compound & symmetry & case & theory & remark & result \\
\hline
orthorhombic ordered Sn$_{0.25}$Ge$_{0.75}$O$_2$ & Immm & +1.2% uniaxial deformation along [010] & PET-OMAD-S (machine-learned potential) & - & total energy per atom referenced to zero strain 1.579 meV atom⁻¹; uniaxial stress (tension positive) 4.096 GPa \\
hexagonal O1 Se1 W1 & P-6m2 & -4.5% uniaxial deformation along [0001] & rev-vdW-DF2 & - & total energy per atom referenced to zero strain 6.393 meV atom⁻¹; uniaxial stress (tension positive) -2.900 GPa \\
Pt3Te2 & - & sheet, -2% biaxial strain in its plane & PET-OMat-S (machine-learned potential) & - & total energy per atom referenced to zero strain 12.30 meV atom⁻¹; average in-plane stress σ$_{2D}$ (+ tensile, − compressive) -3.962 N/m \\
orthorhombic MgFeO$_2$ (magnesium iron oxide) & Pmmm & +0.5% (001) biaxial strain & PBE & - & total energy per atom referenced to zero strain 0.372 meV atom⁻¹; average in-plane normal stress (+ tensile, − compressive) 1.269 GPa \\
příbramite (copper antimony diselenide) & - & -3% (010) biaxial strain & PET-OMAD-S (machine-learned potential) & - & total energy per atom referenced to zero strain 9.311 meV atom⁻¹; average in-plane normal stress (+ tensile, − compressive) -2.299 GPa \\
Mg4Zn3O7 & Cm & -3% uniaxial strain along [001] & SevenNet-l3i5 (machine-learned potential) & - & total energy per atom referenced to zero strain 6.683 meV atom⁻¹; uniaxial stress (tension positive) -7.088 GPa \\
tetragonal ordered Hf$_{0.5}$Ti$_{0.5}$O$_2$ & P-42$_1$m & +1% uniaxial deformation along [100] & PET-OMAD-S (machine-learned potential) & - & total energy per atom referenced to zero strain 0.304 meV atom⁻¹; uniaxial stress (tension positive) 1.171 GPa \\
tetragonal ZrNbN$_2$ (zirconium niobium nitride) & P4/mmm & -3% uniaxial deformation along [110] & PBE & doubtful & total energy per atom referenced to zero strain 19.78 meV atom⁻¹ \\
PbPS3 & - & sheet, +2% biaxial strain in its plane & PBE & - & total energy per atom referenced to zero strain 3.551 meV atom⁻¹; average in-plane stress σ$_{2D}$ (+ tensile, − compressive) 0.758 N/m \\
monoclinic ordered In$_{0.75}$Al$_{0.25}$N & Pm & -1.5% uniaxial deformation along [010] & PET-MAD-S 1.6 (machine-learned potential) & - & total energy per atom referenced to zero strain 1.976 meV atom⁻¹; uniaxial stress (tension positive) -2.964 GPa \\
monoclinic ordered Mg$_{0.5}$Zn$_{0.5}$O & Cm & +1.5% (001) biaxial strain & rigid-ion Morse (force field) & - & total energy per atom referenced to zero strain 2.470 meV atom⁻¹; average in-plane normal stress (+ tensile, − compressive) 2.200 GPa \\
ilmenite zinc tin trioxide & - & +3% (0001) biaxial strain, out-of-plane dimension fixed & PET-OMat-S (machine-learned potential) & - & total energy per atom referenced to zero strain 24.17 meV atom⁻¹; average in-plane normal stress (+ tensile, − compressive) 10.10 GPa \\
rhombohedral silver bismuth diselenide & R-3m & -2.4% (11-20) biaxial strain & PBE & - & total energy per atom referenced to zero strain 7.707 meV atom⁻¹; average in-plane normal stress (+ tensile, − compressive) -2.058 GPa \\
InTe & P63/mmc & +0.75% uniaxial strain along [11-20] & r2SCAN+rVV10 & - & total energy per atom referenced to zero strain 0.305 meV atom⁻¹; uniaxial stress (tension positive) 0.360 GPa \\
Ba2ZrTiO6 & Pmm2 & -2% biaxial strain in the (001) plane & PBEsol & - & total energy per atom referenced to zero strain 12.39 meV atom⁻¹; average in-plane normal stress (+ tensile, − compressive) -6.820 GPa \\
zinc-blende indium monoantimonide & - & -1.5% (001) biaxial strain & r2SCAN & - & total energy per atom referenced to zero strain 3.070 meV atom⁻¹; average in-plane normal stress (+ tensile, − compressive) -0.965 GPa \\